Crystal & Space group & Theory & Result & observed \\
\hline
monoclinic AlAu$_{4}$Mg & C2/m & r²SCAN & density of electronic states at ε$_{F}$ 0.27 per eV per atom & - \\
cubic CoFe$_{12}$Ge$_{3}$ & Pm$\bar{3}$m & r²SCAN & Fe 3d partial density of states at the Fermi level per eV per Fe atom 0.73; Co 3d partial density of states at the Fermi level per eV per Co atom 0.13; Ge 4s partial density of states at the Fermi level per eV per Ge atom 0.043; Ge 4p partial density of states at the Fermi level per eV per Ge atom 0.24 & - \\
orthorhombic Zn$_{4}$Ca & Cmcm & r²SCAN & average QTAIM charge of Ca 1.41 e; average QTAIM charge of Zn -0.35 e & - \\
orthorhombic UAuHgTe$_{3}$ & Cmcm & r2SCAN+rVV10 & mean Bader basin volume V$_{Bader}$ of Hg 28.1 Å^3; mean Bader basin volume V$_{Bader}$ of Au 24.7 Å^3; mean Bader basin volume V$_{Bader}$ of U 21.8 Å^3; mean Bader basin volume V$_{Bader}$ of Te 33.2 Å^3 & - \\
rhombohedral Pt$_{3}$Mg$_{2}$Ge$_{2}$ & R3m & r²SCAN & intraband plasma frequency 4.22 eV; square root of the mean-square Fermi velocity 4.14 ×10⁵ m/s; product of resistivity and mean free path 13.9 ×10⁻¹⁶ Ω m²; minimum plasma energy ħω_p 3.90 eV; maximum Drude plasma frequency 4.37 eV; ρλ product along the best axis 13.7 ×10⁻¹⁶ Ω m² & - \\
monoclinic MoHg$_{3}$Te$_{2}$F$_{6}$ & C2/m & r2SCAN+U+rVV10 & energy above the ground-state hull 0.0 meV per atom; D$_{calc}$ 7.41 g/cm^3; SOC-corrected formation energy -1.696 eV per atom & - \\
YRuRhP2 & I-4m2 & r²SCAN & interband contribution to ε$_{2}$ at 3 eV 13; interband contribution to ε$_{2}$ at 5 eV 10 & - \\
struvite-type NH4NiPO4·6H2O & - & r2SCAN+U+rVV10 & μ_0M_s 0.10 T & - \\
orthorhombic PbCsPS$_{4}$ & Pnma & r2SCAN+rVV10 shifted to the HSE06 gap & refractive index n along [100] at λ = 589 nm 2.38; real part of the refractive index for E ∥ b at 589 nm 2.42; index of refraction along c at a wavelength of 589 nm 2.50 & - \\
tetragonal Ra$_{2}$PoSe$_{2}$ & I4/mmm & r2SCAN+rVV10 & theoretical minimum vertical gap between the valence and conduction bands 1.89 eV; theoretical E$_{g}$^SOC 1.14 eV & - \\
tetragonal Pt$_{2}$RhNi & P4/mmm & r²SCAN & density of electronic states at ε$_{F}$ 1.22 per eV per atom & - \\
tetragonal YbTe$_{2}$ & P4/nmm & r2SCAN+rVV10 & band center ε_5p − E$_{F}$ of occupied Te states -2.64 eV & - \\
monoclinic Nb$_{2}$Mn$_{2}$O$_{7}$ & C2/m & HSE06 & largest absolute integrated magnetization in any Mn atomic sphere 4.19 μ_B & - \\
tetragonal SnCa$_{3}$S$_{4}$ & P4/mmm & r2SCAN + SOC & band gap E$_{g}$ including spin-orbit coupling (r2SCAN) 0.50 eV & - \\
monoclinic C$_{6}$H$_{6}$Br$_{2}$Cl$_{2}$CuN$_{4}$ & P2$_{1}$/c & r2SCAN+rVV10 & conduction-band effective mass 6.60 m_0 & - \\
monoclinic AgAsS$_{2}$ & Cc & r2SCAN shifted to the HSE06 gap & refractive index extrapolated to infinite wavelength 2.94; clamped-ion dielectric permittivity ε(∞) 8.62; index of refraction n for 589 nm light 3.40; long-wavelength birefringence 0.298; birefringence at 589 nm 0.524; direct absorption onset at α = 1 μm⁻¹ 2.21 eV & AgAsS2 (smithite, C2/c): refractive index = 3.27 (at 589 nm, uncertainty 0.09, strongly birefringent); AgAsS2 (trechmannite, R-3): size of the birefringence = 0.05 (at 589 nm) \\